intermetallic YZrRh₂(111) surface (Amm2) by DFT-r2SCAN => surface energy per unit area 1.36 J/m²
intermetallic TaNbCu₂Al₂(010) surface (Amm2) by DFT-r2SCAN => surface energy per unit area 2.24 J/m²
thallium niobium oxide TlNbO₃ (R3m), (101̄1) face by DFT-r2SCAN => surface energy per unit area 0.50 J/m²
Ba₂CaB₂N₄(110) surface (C2/m) by r²SCAN+rVV10 (remark: may be polar) => surface energy per unit area 1.54 J/m²
Se4N4 (C2/c), (11-1) surface by r²SCAN+rVV10 => surface energy per unit area 0.18 J/m²
MgZnSi₂N₄(010) surface (Pc) by r²SCAN+rVV10 => surface energy per unit area 2.32 J/m²
niobium tungsten boride NbW₂B (Cmcm), (111) face by DFT-r2SCAN => surface energy per unit area 3.37 J/m²
intermetallic Ta₃VNi₂(111) surface (Fmm2) by DFT-r2SCAN => surface energy per unit area 2.76 J/m²
lanthanum yttrium oxide La₅Y₃O₁₂ (P1), (111) face by DFT-r2SCAN => surface energy per unit area 1.08 J/m²
Ta3AlSi5 (C2), (20-1) surface by DFT-PBEsol => surface energy per unit area 2.23 J/m²
lanthanum aluminum carbide La₃AlC (Imma), (010) face by DFT-r2SCAN => surface energy per unit area 0.77 J/m²
Ca₇Mn₈Si₁₇O₄₈(010) surface (P1) by r²SCAN+U (remark: perhaps lowered by a distortion) => surface energy per unit area 0.88 J/m²
TiNbAl2 (Amm2), (104) surface by DFT-r2SCAN => surface energy per unit area 2.07 J/m²
MgHfGe₃O₉(102̄) surface (P1̄) by DFT-r2SCAN => surface energy per unit area 1.21 J/m²
ScInAl2O6 (Pmc21), (010) surface by DFT-r2SCAN => surface energy per unit area 1.75 J/m²
Cu3AsSe4 (I-42m), (110) surface by DFT-r2SCAN => surface energy per unit area 0.31 J/m²